compound	space group	system	functional	result
BeₓV₁₋ₓSe (x = 0.933)	F4̄3m, no. 216	random mixed crystal	r2SCAN	average Be–Se nearest-neighbor distance 2.24 Å; average V–Se nearest-neighbor distance 2.47 Å
CaCuRhSi₂	I4/mmm, no. 139	random mixed crystal	r2SCAN	average Cu–Si nearest-neighbor distance 2.39 Å; average Rh–Si nearest-neighbor distance 2.38 Å
CdSnₓSi₁₋ₓP₂ (x = 0.367)	I4̄2d, no. 122	random mixed crystal	r2SCAN+rVV10	average Sn–P nearest-neighbor distance 2.49 Å; average Si–P nearest-neighbor distance 2.26 Å
Bi2FeAl3O9	Pbam	random alloy	r2SCAN+U	average Fe–O nearest-neighbor distance 1.96 Å; average Al–O nearest-neighbor distance 1.86 Å
ZnGeₓSi₁₋ₓP₂ (x = 0.125)	I4̄2d, no. 122	random mixed crystal	r2SCAN	average Ge–P nearest-neighbor distance 2.32 Å; average Si–P nearest-neighbor distance 2.26 Å
HfSe2.667S0.333	P21/m	random alloy	r2SCAN+rVV10	average Hf–Se nearest-neighbor distance 2.78 Å; average Hf–S nearest-neighbor distance 2.72 Å; mean nearest-neighbour Se–Se distance 2.36 Å; average Se–S nearest-neighbor distance 2.23 Å; mean nearest-neighbour S–S distance 2.09 Å
LaLuₓRh₁₋ₓO₃ (x = 0.25)	Pnma, no. 62	random mixed crystal	r2SCAN	average Lu–O nearest-neighbor distance 2.16 Å; average Rh–O nearest-neighbor distance 2.07 Å
In0.75Sc0.25TaO4	P2/c	random alloy	r2SCAN	average In–O nearest-neighbor distance 2.17 Å; average Sc–O nearest-neighbor distance 2.13 Å
Cu₂ZnSiSe₂.₅S₁.₅	Pmn2₁, no. 31	random mixed crystal	r2SCAN	average Cu–Se nearest-neighbor distance 2.41 Å; average Cu–S nearest-neighbor distance 2.29 Å; average Zn–Se nearest-neighbor distance 2.46 Å; average Zn–S nearest-neighbor distance 2.37 Å; average Si–Se nearest-neighbor distance 2.29 Å; average Si–S nearest-neighbor distance 2.17 Å
LuₓSc₁₋ₓAg₄ (x = 0.25)	I4/m, no. 87	random mixed crystal	r2SCAN	average Lu–Ag nearest-neighbor distance 2.97 Å; average Sc–Ag nearest-neighbor distance 2.94 Å
Ba₃VNbO₈	R3̄m, no. 166	random mixed crystal	r2SCAN	average V–O nearest-neighbor distance 1.71 Å; average Nb–O nearest-neighbor distance 1.85 Å
W(Te₁₋ₓSeₓ)₂ (x = 0.75)	P6₃/mmc, no. 194	random mixed crystal	r2SCAN+rVV10	average W–Te nearest-neighbor distance 2.71 Å; average W–Se nearest-neighbor distance 2.54 Å
Si0.733Ir0.267C	F-43m	random alloy	r2SCAN	average Si–C nearest-neighbor distance 1.89 Å; average Ir–C nearest-neighbor distance 2.01 Å
MgTe₁₋ₓOₓ (x = 0.062)	P6₃mc, no. 186	random mixed crystal	r2SCAN+rVV10	average Mg–Te nearest-neighbor distance 2.79 Å; average Mg–O nearest-neighbor distance 2.10 Å
NiₓMg₁₋ₓO (x = 0.625)	Fm3̄m, no. 225	random mixed crystal	r2SCAN+U	average Ni–O nearest-neighbor distance 2.10 Å; average Mg–O nearest-neighbor distance 2.09 Å
GaAlO₃	R3̄c, no. 167	random mixed crystal	r2SCAN	average Ga–O nearest-neighbor distance 1.99 Å; average Al–O nearest-neighbor distance 1.93 Å